Computed values

Task: estimate the PBEsol+SOC result for Sn2CGe (P-4m2).
Answer: density of states N(E) averaged over approximately E_F ± 0.2 eV 0.171 states/eV per atom and average Fermi velocity 3.617 10⁵ m/s

Task: estimate the PBEsol result for orthorhombic CuAl (Pmmn, No. 59) (biaxially strained by +3.6% in the (010) plane).
Answer: density of states N(E) averaged over approximately E_F ± 0.2 eV 0.289 states/eV per atom and average Fermi velocity 8.343 10⁵ m/s

Task: estimate the PBE result for Hf2ZrTiN4 (R3m) (+1.5% uniaxial strain along [11-20]).
Answer: density of states N(E) averaged over approximately E_F ± 0.2 eV 0.320 states/eV per atom

Q: What does vdW-DF-cx give for trigonal ZnHgOSe (P3m1, No. 156) (lattice fixed to that of HgZnOS)?
A: The density of states N(E) averaged over approximately E_F ± 0.2 eV is 0.277 states/eV per atom and the average Fermi velocity is 2.784 10⁵ m/s.

Task: estimate the PBE result for tetragonal ordered Ga0.2Al0.8 (I4/mmm, No. 139) (remark: doubtful).
Answer: density of states N(E) averaged over approximately E_F ± 0.2 eV 0.398 states/eV per atom

Task: estimate the PBEsol result for orthorhombic MoNb3N4 (Pmm2, No. 25).
Answer: density of states N(E) averaged over approximately E_F ± 0.2 eV 0.272 states/eV per atom

Task: estimate the PBE result for cubic Fe4NiCo3 (Im-3m, No. 229) (uniaxially strained by -4.5% along [001]).
Answer: density of states N(E) averaged over approximately E_F ± 0.2 eV 1.013 states/eV per atom, spin polarisation in the vicinity of the Fermi level -70.94 %, maximum local spin moment 2.752 μB, strain energy per atom 5.442 meV per atom and uniaxial stress (+ tensile, − compressive) -4.051 GPa

Q: What does r2SCAN give for orthorhombic ordered W0.5Mo0.5 (Pmm2, No. 25) (uniaxially strained by -1.2% along [010])?
A: The density of states N(E) averaged over approximately E_F ± 0.2 eV is 0.485 states/eV per atom.

Q: What does SCAN give for Nb4C2PS (P-6m2)?
A: The density of states N(E) averaged over approximately E_F ± 0.2 eV is 0.401 states/eV per atom.

Task: estimate the PBE result for LaO (Fm-3m) (on the lattice of CeO).
Answer: density of states N(E) averaged over approximately E_F ± 0.2 eV 0.442 states/eV per atom and average Fermi velocity 7.664 10⁵ m/s

Q: What does LDA give for rhombohedral Ta3Sb2 (R-3m, No. 166)?
A: The density of states N(E) averaged over approximately E_F ± 0.2 eV is 0.599 states/eV per atom.

Task: estimate the PBEsol result for trigonal TiZrNbO6 (P3m1, No. 156).
Answer: density of states N(E) averaged over approximately E_F ± 0.2 eV 0.494 states/eV per atom, spin polarisation in the vicinity of the Fermi level 97.87 % and maximum local spin moment 0.407 μB

Task: estimate the PBE result for tetragonal CuZrTi (I4mm, No. 107).
Answer: density of states N(E) averaged over approximately E_F ± 0.2 eV 0.630 states/eV per atom and average Fermi velocity 3.351 10⁵ m/s

Q: What does PBEsol give for monoclinic Ni5PtFe4 (P2/m, No. 10) (biaxially strained by -4.5% in the (100) plane)?
A: The density of states N(E) averaged over approximately E_F ± 0.2 eV is 0.923 states/eV per atom, the spin polarisation in the vicinity of the Fermi level is -46.87 %, the maximum local spin moment is 2.607 μB, the strain energy per atom is 72.25 meV per atom and the ⟨σ_∥⟩ (tension positive) is -22.68 GPa.

Task: estimate the PBE result for fluorite-type tin dioxide (Fm-3m, No. 225).
Answer: density of states N(E) averaged over approximately E_F ± 0.2 eV 0.028 states/eV per atom

Task: estimate the SCAN result for PdNi3Ge4 (Pm).
Answer: density of states N(E) averaged over approximately E_F ± 0.2 eV 0.294 states/eV per atom